First-principles data

| crystal | space group | functional | remark | result |
|---|---|---|---|---|
| hexagonal Ba7H12 | No. 174 | r²SCAN | the magnetic order is undecided | largest atomic moment 0.05 μB; magnetisation 0.06 T |
| monoclinic EuTa2S6 | No. 15 | r²SCAN | the magnetic order is undecided | largest atomic moment 6.76 μB; magnetisation 0.00 T; size of the spin polarisation at Fermi level 0.00 %; lead of parallel spins over the best other order 0.0 meV per magnetic atom |
| monoclinic MnTiO(PO4) | No. 15 | r2SCAN+U | - | largest atomic moment 4.23 μB; magnetisation 0.00 T; lead of parallel spins over the best other order -92 meV per magnetic atom |
| TiCrMnC | P4/nmm | r²SCAN | - | largest atomic moment 2.87 μB |
| trigonal Na8ZnMn2O3F8 | No. 156 | HSE06 | - | largest atomic moment 4.00 μB; magnetisation 0.00 T; lead of parallel spins over the best other order -128 meV per magnetic atom |
| Y2Ni2S5 | Cmcm | r2SCAN+rVV10 | - | largest atomic moment 1.40 μB; magnetisation 0.00 T; lead of parallel spins over the best other order -28 meV per magnetic atom |
| Y2Fe3Si4 | Cmcm | r²SCAN | the magnetic order is undecided | largest atomic moment 2.62 μB; magnetisation 0.00 T; size of the spin polarisation at Fermi level 0.00 %; lead of parallel spins over the best other order -2 meV per magnetic atom |
| trigonal Mn2Zn3Sb4 | No. 156 | r2SCAN+rVV10 | the magnetic order is undecided | largest atomic moment 4.22 μB; magnetisation 0.47 T; size of the spin polarisation at Fermi level 40 %; lead of parallel spins over the best other order 1 meV per magnetic atom |
| trigonal FeScGaAlN4 | No. 156 | r²SCAN | - | largest atomic moment 3.28 μB; lead of parallel spins over the best other order -556 meV per magnetic atom |
| Mo2CrNi3Si3 | Pnma | r²SCAN | - | largest atomic moment 3.01 μB; magnetisation 0.00 T; size of the spin polarisation at Fermi level 0.00 %; lead of parallel spins over the best other order -136 meV per magnetic atom |
| tetragonal CuCoB2O5 | No. 132 | r2SCAN+U | - | largest atomic moment 2.50 μB; magnetisation 0.20 T; lead of parallel spins over the best other order -24 meV per magnetic atom |
| tetragonal Mn4Rh2GaSi | No. 115 | r²SCAN | - | largest atomic moment 3.73 μB; magnetisation 0.10 T; size of the spin polarisation at Fermi level 63 %; lead of parallel spins over the best other order -188 meV per magnetic atom |
| rhombohedral LiMgSc5V2N8 | No. 160 | r²SCAN | - | largest atomic moment 1.50 μB; magnetisation 0.10 T; size of the spin polarisation at Fermi level 48 %; lead of parallel spins over the best other order -28 meV per magnetic atom |
| rhombohedral KBiTc2O6 | No. 146 | r²SCAN | - | largest atomic moment 1.54 μB; magnetisation 0.00 T; lead of parallel spins over the best other order -224 meV per magnetic atom |
| rhombohedral Ti3MoFe8 | No. 160 | r²SCAN | - | largest atomic moment 2.55 μB; magnetisation 1.19 T; size of the spin polarisation at Fermi level 1 % |
| monoclinic Ba4FeNbO8 | No. 14 | r2SCAN+U | the magnetic order is undecided | largest atomic moment 3.69 μB; magnetisation 0.12 T; lead of parallel spins over the best other order 0.0 meV per magnetic atom |